DFT results

Q: What does r2SCAN give for ScHfIrAu (P4mm) (remark: elastically unstable)?
A: The density is 13.9 g/cm³.

Task: estimate the r2SCAN result for CeNi2As2 (I4/mmm).
Answer: density 8.09 g/cm³

Q: What does r2SCAN give for hexagonal URhSn (P-62m)?
A: The density is 11.9 g/cm³.

Q: What does r2SCAN give for KAg2AsO4 (I-42m)?
A: The density is 5.35 g/cm³.

Q: What does r2SCAN give for Pd5Cu2Sn (I4/mmm) (remark: elastically unstable)?
A: The density is 10.9 g/cm³.

Q: What does r2SCAN give for tetragonal BiRhIrO6 (P42nm)?
A: The density is 9.31 g/cm³.

Q: What does r2SCAN+U give for cubic NiTiF6 (Fm-3m)?
A: The density is 3.18 g/cm³.

Q: What does r2SCAN give for rhombohedral Sc2NbCo9 (R-3m)?
A: The density is 7.63 g/cm³.

Q: What does r2SCAN give for orthorhombic LiCeSn2 (Cmcm)?
A: The density is 6.44 g/cm³.

Q: What does r2SCAN+rVV10 give for WTe2 (P-6m2)?
A: The density is 9.15 g/cm³.
Experiment gives WTe2 (orthorhombic, Pmn21) a density of 9.43 g/cm³ (298 K).

Task: estimate the r2SCAN+rVV10 result for monoclinic Rb2GeOSe2 (C2/m) (remark: elastically unstable).
Answer: density 3.87 g/cm³

Task: estimate the r2SCAN result for monoclinic La2O2(SeO3) (Pc).
Answer: density 5.35 g/cm³

Task: estimate the r2SCAN result for monoclinic Nb2TeO8 (C2/m).
Answer: density 4.70 g/cm³

Q: What does r2SCAN give for monoclinic La2CuTiO6 (P21/c) (remark: elastically unstable)?
A: The density is 6.54 g/cm³.

Task: estimate the r2SCAN+U result for Ti3O(PO4)3 (P21/m).
Answer: density 2.97 g/cm³

Q: What does r2SCAN give for orthorhombic CaCuSi2 (Cmcm)?
A: The density is 3.80 g/cm³.

Task: estimate the r2SCAN result for tetragonal Ta2Co2Rh (P4/mbm).
Answer: density 13.9 g/cm³

Task: estimate the r2SCAN result for tetragonal PbGaF5 (I4/m).
Answer: density 6.37 g/cm³

Task: estimate the r2SCAN result for Si19Te8 (R3c).
Answer: density 4.40 g/cm³

Task: estimate the r2SCAN+rVV10 result for ZnIn2F4 (P21/m).
Answer: density 5.35 g/cm³

Q: What does r2SCAN give for AlVO4 (C2221)?
A: The density is 1.89 g/cm³.

Q: What does r2SCAN give for rhombohedral Rh2Pd3 (R-3m)?
A: The density is 12.1 g/cm³.

Task: estimate the r2SCAN result for La2NiPt3Ge4 (P-4m2).
Answer: density 10.6 g/cm³

Task: estimate the r2SCAN+rVV10 result for TeSe4 (Cc) (remark: elastically unstable).
Answer: density 4.58 g/cm³

Task: estimate the r2SCAN result for tetragonal FePt3Zn2 (P4/mmm) (remark: elastically unstable).
Answer: density 15 g/cm³

Task: estimate the r2SCAN result for orthorhombic CsSc(SeO3)2 (Pnma).
Answer: density 4.12 g/cm³

Q: What does r2SCAN give for tetragonal Ba3SrCa2Mo2O12 (P-4m2)?
A: The density is 5.49 g/cm³.

Task: estimate the r2SCAN result for hexagonal Sr3La (P63/mmc).
Answer: density 3.28 g/cm³

Task: estimate the r2SCAN result for AgSnF5 (C2/c).
Answer: density 4.62 g/cm³

Q: What does r2SCAN+rVV10 give for spinel Yb2MgSe4?
A: The density is 6.03 g/cm³.

Task: estimate the r2SCAN result for orthorhombic CaBi2(O2)(PO4)2 (Fdd2).
Answer: density 5.25 g/cm³

Q: What does r2SCAN+U give for monoclinic Ba3SrU2O9 (C2)?
A: The density is 7.16 g/cm³.